DFT results

- indium zinc oxide (amorphous, 2 In per 1 Zn), 12 O atoms (those within 4 Å of the defect) at an O vacancy (charge +2; the missing O was bonded to 1 In and 3 Zn; nearest metals Zn at 1.9 Å, Zn at 2.3 Å, Zn at 2.4 Å, In at 2.5 Å and In at 3.3 Å): r²SCAN (remark: not checked against measurements; a learned potential made the glass; without the cell's charged background, about 0.2 eV higher per unit of positive charge) average initial-state O 1s core-level binding energy shift relative to the same atoms in the defect-free structure 0.21 eV
- In-Ga-Zn oxide (amorphous, 3:1:2 metal atomic ratio), Zn atom (bonded to 4 O; 3.88 Å from the defect) at an O vacancy with one H 2.8 Å away (charge -1; as H on metal; the missing O was bonded to 1 In, 1 Ga and 2 Zn; the metals nearest to the vacant site are Ga at 1.5 Å, In at 1.8 Å, Zn at 2.7 Å, Zn at 2.9 Å and Zn at 3.0 Å): r²SCAN (remark: such values missed their lab check; a learned potential made the glass; it may ionize in a larger cell; metals trap two of the electrons, and in HSE06 such forms are almost never as stable as charge +1) ⁶⁷Zn quadrupole coupling C_Q (eQV_zz/h) 15.0 MHz, asymmetry ηQ of the quadrupole coupling tensor 0.85
- Zr at the Σ9 (111)/(-1-15)[1-10] asymmetric tilt grain boundary in fcc Cu, one solute atom per 1.00 nm²: GGA-PBEsol (remark: only its sign in r2SCAN was checked against measurements) change in Griffith work of interfacial separation per solute atom (Rice-Wang, negative if embrittling), solute at the energetically preferred site on either fracture surface 0.26 eV
- In-Ga-Zn oxide (amorphous, 4:2:3 metal atomic ratio), nearest metal to an H on metal at an O vacancy holding one H (charge -1; with two electrons trapped on metals): r²SCAN ΔSCF (remark: not checked against measurements; a learned potential made the glass; without the cell's charged background, about 0.2 eV higher per unit of positive charge; most sites may ionize in a larger cell; most sites are probably less stable than at charge +1) Zn 2p BE shift vs. the defect-free film's Zn mean (average of 8 Zn sites) -0.09 eV, Zn 2p CLS (min. of 8 Zn sites, site BE minus average Zn BE in the defect-free film) -0.34 eV, XPS binding-energy shift of Zn 2p from the zinc average in the defect-free film (highest value among 8 sites where the probed atom is Zn) 0.17 eV
- p(2×2)-reconstructed Si(100) slab (initially adsorbate-free, tilted dimers) with HBr added at an areal density of 0.8 nm⁻², recoil ejection of SiH from the surface, kick along the outward normal to the group SiH as a whole, which has 3 Si-Si bonds to the surface and whose Si lies 2.02 Å below the highest atom, 1.18 nm² cell at 0 K: PBEsol on r²SCAN geometries (remark: the same calculation in r2SCAN missed its lab check on differences between elements' cohesive energies) neutral SiH removal energy at frozen geometry 6.63 eV
- reaction TiCpCl3* + Si* → TiCpCl2* + SiCl* on Si/Ti-terminated Ti5Si3(0001): rev-vdW-DF2 (remark: this method puts whole depositions too far uphill; the program warned about an electronic state; an adsorbate's ring lies on the surface, and has nearly left its metal) reaction energy with each species adsorbed separately -1.16 eV
- indium zinc oxide (amorphous, 1 In per 2 Zn), O atom (bonded to 2 In and 2 Zn; 3.35 Å from the defect) at an O vacancy holding one H (charge -1; as H on metal; the missing O was bonded to 4 Zn; nearest metals Zn at 1.8 Å, Zn at 1.8 Å, Zn at 2.0 Å, Zn at 2.1 Å and Zn at 2.9 Å): LAK on r²SCAN geometries (remark: such values missed their lab check; a learned potential made the glass; it may ionize in a larger cell; metals trap two of the electrons, and in HSE06 such forms are almost never as stable as charge +1; the sign means little, as η is near 1) ¹⁷O quadrupole coupling C_Q (eQV_zz/h) 2.05 MHz
- Ni(Me-amd)2 adsorbed on Al-terminated NiAl(100), Me-amd: N,N'-dimethylacetamidinate: detailed balance with unit sticking on r²SCAN+rVV10//rev-vdW-DF2 (remark: the same calculation in rev-vdW-DF2 missed its lab check on binding energies; some starts fell apart, so it may be short-lived) desorption rate constant at 200 °C, log10(k/s⁻¹) -47.2, desorption rate constant at 300 °C, log10(k/s⁻¹) -34.9, desorption rate constant at 400 °C, log10(k/s⁻¹) -26.3
- HfC (space group Fm-3m, No. 225), diffusion of interstitial Co: optB86b-vdW on r²SCAN geometries (remark: not checked against measurements) migration barrier in all three dimensions 0.76 eV, solution energy at the highest saddle point, relative to bulk Co 6.55 eV
- In-O bond scission in In(OH)2(H2O)-OSi(OH)3 (In silicate cluster model) by aqueous HF in the presence of H3O⁺, 3 further explicit waters, etchant at 1 mol/L, its parts already together, a path on which the metal first binds the new group: PBE0-D3(BJ)/SMD//B3LYP-D4 (remark: this method missed its lab check; includes the metal's uptake of water; the metal may hold too few waters; forms with a further bridge, which can be much lower, were left out) free energy of the product complex with respect to the isolated reactants at 25 °C -83.3 kJ mol⁻¹
- amorphous Ga-Zn oxide (Ga:Zn = 1:5), O atom (neighbours Ga at 1.88 Å (which has 4 O), Zn at 1.95 Å (4 O), Zn at 1.99 Å (4 O), Zn at 2.01 Å (5 O)), defect-free, quenched sample 3: r²SCAN ΔSCF (remark: not checked against measurements; a learned potential made the glass) oxygen 1s core-level binding energy minus its mean value in the film without defects 0.13 eV
- a-InGaZnO4 (6.9 OH/nm²), band of the antisymmetric Si-Cl stretch of Cl bonded to Si (2 modes per cell) at the reacting site after the step O-H* + O-Si(SiCl3)Cl2* → (O)2Si(SiCl3)Cl* + HCl (earlier: Si2Cl6 binds at O-H and loses Cl as HCl; SiCl3 = trichlorosilyl), 1.2 nm² cell: rev-vdW-DF2 (remark: one small patch, and a learned potential made the glass; the product may have lower forms) mean bond distance of the stretching bonds 2.062 Å
- α-quartz SiO2, Mg-for-Si substitution complexed with a K interstitial defect, charge 0, spin 1/2, about C1 symmetry, nucleus: O with 1 Si at 1.61 Å, 1 Mg at 2.03 Å and 1 K at 2.43 Å, 2.37 Å from the atom with the most spin: r²SCAN on HSE06 geometries (remark: HSE06, which gave the structure, may spread the hole too far) ¹⁷O quadrupolar coupling constant CQ -6.03 MHz, Voronoi spin population of the atom 0.360 electrons
- indium gallium oxide (amorphous, 1 In per 1 Ga), O atom (bonded to 1 In and 2 Ga at 1.83 to 2.21 Å), defect-free, quenched sample 6: HSE06 on r²SCAN geometries (remark: such values missed their lab check; a learned potential made the glass) ¹⁷O quadrupole coupling C_Q (eQV_zz/h) 6.87 MHz
- amorphous Ga2O3, O atom (bonded to 3 Ga; 3.57 Å from the defect) at an O vacancy (charge +2; the missing O was bonded to 3 Ga; nearest metals Ga at 1.9 Å, Ga at 2.2 Å, Ga at 2.9 Å, Ga at 3.0 Å and Ga at 3.2 Å): r²SCAN (remark: not checked against measurements; a learned potential made the glass; includes a lasting rearrangement of the glass; without the cell's charged background, about 0.2 eV higher per unit of positive charge; with the core hole its sign may differ) O 1s binding energy shift in the initial-state approximation, relative to the O mean in the pristine film -0.26 eV, defect-induced initial-state shift in the O 1s binding energy of the same atom -0.02 eV
- gold (111) surface, bare before adsorption, with 13.7 × 10¹⁴ O atoms/cm² adsorbed, removal of one surface atom as AuO(g), 0.87 nm² cell: r²SCAN+rVV10 (remark: not checked against measurements; a rebuilt layer, which a real surface needn't reach; an upper bound) removal energy at the easiest site found, with any ligands taken from the surface 5.24 eV